Formula & Case & Functional & Remark & Thermochemical reaction threshold ΔE(0 K) [eV] \\
\hline
capture of a free electron by vapor-phase GaH(OH)$_{2}$ with dissociation to GaH(OH)⁻ + OH & - & ωB97M-V//ωB97X-D3(BJ) & not checked against measurements & 2.99 \\
gas-phase electron-impact dissociative ionization e + AsO$_{2}$(OH) → AsO$_{2}$⁺ + OH + 2e & - & ωB97M-V//ωB97X-D3(BJ) & not checked against measurements & 13.62 \\
the gas-phase ion-pair formation e⁻ + Si(CH2Ph)(OMe)3 → Si(OMe)3⁺ + CH2Ph⁻ + e⁻ & - & PBE0-D3(BJ)//ωB97X-D3(BJ) & not checked against measurements & 8.82 \\
electron attachment to an isolated SiF(NH$_{2}$)$_{2}$ molecule with dissociation into neutral SiF(NH$_{2}$) and the NH$_{2}$⁻ anion & - & B2GP-PLYP-D3(BJ)//ωB97X-D3(BJ) & not checked against measurements & 1.86 \\
gas-phase ion-pair formation e⁻ + AuMe(NH3) → Au(NH3)⁺ + CH3⁻ + e⁻ & - & ωB97M-V//ωB97X-D3(BJ) & not checked against measurements & 9.87 \\
gas-phase dissociative ionization e⁻ + MoO(acac)2 → MoO(acac)⁺ + acac + 2 e⁻ & acac: acetylacetonato & ωB97M-V//ωB97X-D3(BJ) & not checked against measurements & 10.91 \\
fragmentation of gaseous Si(CF$_{3}$) into Si⁻ and CF$_{3}$ upon electron attachment & - & PBE0-D3(BJ)//ωB97X-D3(BJ) & not checked against measurements & 1.28 \\
gas-phase dissociative electron attachment e⁻ + BEtCl → BCl⁻ + C2H5 & - & CCSD(T)//ωB97X-D3(BJ) & not checked against measurements & 2.60 \\
O-loss channel forming W(NH$_{2}$)⁻ in DEA to gaseous WO(NH$_{2}$) & - & ωB97M-V//ωB97X-D3(BJ) & not checked against measurements & 6.66 \\
gas-phase dissociative electron attachment e⁻ + SH(OMe) → S(OMe) + H⁻ & - & PBE0-D3(BJ)//ωB97X-D3(BJ) & not checked against measurements & 2.56 \\
Cl⁻ + SiCl(OH)$_{2}$⁺ ion-pair channel of gas-phase SiCl$_{2}$(OH)$_{2}$ under electron impact & - & ωB97M-V//ωB97X-D3(BJ) & not checked against measurements & 8.44 \\
dissociative electron ionisation of isolated Y(SH)$_{3}$ (products: Y(SH)$_{2}$, SH⁺, 2 e⁻) & - & r2SCAN-D4//ωB97X-D3(BJ) & not checked against measurements & 14.47 \\